* CdHg2Se6Zn3 [P1]: DFT (LDA) (remark: doubtful: it includes the strain energy of another functional's geometry) mixing enthalpy with respect to Cc HgZn2Se3 and Cc HgCd2Se3 4.946 meV/atom